First-principles data

YCu12 (space group I4/mmm)
functional: r2SCAN
field gradient Vzz (Y): 0.37 ×10²¹ V/m²
field gradient's asymmetry (Y): 0.00

IrZn<sub>3</sub> (space group P6<sub>3</sub>/mmc)
functional: r2SCAN
field gradient Vzz (Zn): 3.12 ×10²¹ V/m²
field gradient's asymmetry (Zn): 0.56
quadrupole coupling size (Zn): 9.21 MHz
highest NQR line (Zn): 2.62 MHz

Y<sub>2</sub>Hf<sub>2</sub>N<sub>3</sub> (space group C2/m)
functional: r2SCAN
field gradient Vzz (Y): -1.58 ×10²¹ V/m²
field gradient's asymmetry (Y): 0.48
field gradient Vzz (Hf): -20.9 ×10²¹ V/m²
field gradient's asymmetry (Hf): 0.60
quadrupole coupling size (Hf): 1706 MHz
highest NQR line (Hf): 352 MHz

RbTlS<sub>4</sub> (space group P1)
functional: r²SCAN+rVV10
field gradient Vzz (Rb): 1.52 ×10²¹ V/m²
field gradient's asymmetry (Rb): 0.63
quadrupole coupling size (Rb): 4.92 MHz
highest NQR line (Rb): 2.62 MHz
field gradient Vzz (Tl): 22.4 ×10²¹ V/m²
field gradient's asymmetry (Tl): 0.65

Pt3V2Se8 (space group Pbam)
functional: r2SCAN
field gradient Vzz (V): -3.75 ×10²¹ V/m²
field gradient's asymmetry (V): 0.96
quadrupole coupling size (V): 4.71 MHz
highest NQR line (V): 0.910 MHz

VNi<sub>6</sub>Sn (space group P4/mmm)
functional: r2SCAN
field gradient Vzz (V): 0.34 ×10²¹ V/m²
field gradient's asymmetry (V): 0.00
quadrupole coupling size (V): 0.421 MHz
highest NQR line (V): 0.090 MHz
field gradient Vzz (Sn): 1.66 ×10²¹ V/m²
field gradient's asymmetry (Sn): 0.00

SmIrSb (space group Pnma)
functional: r2SCAN
field gradient Vzz (Sb): 6.46 ×10²¹ V/m²
field gradient's asymmetry (Sb): 0.21
quadrupole coupling size (Sb): 84.8 MHz
highest NQR line (Sb): 25.2 MHz

GdPtGe (space group Pnma)
functional: r2SCAN
field gradient Vzz (Gd): 1.65 ×10²¹ V/m²
field gradient's asymmetry (Gd): 0.61
quadrupole coupling size (Gd): 50.6 MHz
highest NQR line (Gd): 26.8 MHz
field gradient Vzz (Ge): 6.74 ×10²¹ V/m²
field gradient's asymmetry (Ge): 0.11

Mg<sub>3</sub>In<sub>6</sub>Ga<sub>2</sub> (space group I4/mmm)
functional: r2SCAN
field gradient Vzz (Ga): -2.26 ×10²¹ V/m²
field gradient's asymmetry (Ga): 0.00
quadrupole coupling size (Ga): 9.35 MHz
highest NQR line (Ga): 4.67 MHz

Y<sub>2</sub>Co<sub>3</sub>Ni (space group R-3m)
functional: r2SCAN
field gradient Vzz (Ni): -4.95 ×10²¹ V/m²
field gradient's asymmetry (Ni): 0.00
quadrupole coupling size (Ni): 19.4 MHz
highest NQR line (Ni): 9.70 MHz

Ba<sub>2</sub>LuIrO<sub>6</sub> (space group Fm-3m)
functional: r2SCAN
field gradient Vzz (Ba): 0.00 ×10²¹ V/m²
field gradient Vzz (Lu): 0.00 ×10²¹ V/m²
field gradient Vzz (Ir): 0.00 ×10²¹ V/m²
field gradient Vzz (O): 7.32 ×10²¹ V/m²
field gradient's asymmetry (O): 0.00
quadrupole coupling size (O): 4.53 MHz

Sc6AlBi2 (space group P-62m)
functional: r2SCAN
field gradient Vzz (Al): -2.54 ×10²¹ V/m²
field gradient's asymmetry (Al): 0.00
quadrupole coupling size (Al): 9.01 MHz
highest NQR line (Al): 2.70 MHz
field gradient Vzz (Bi): 6.10 ×10²¹ V/m²
field gradient's asymmetry (Bi): 0.00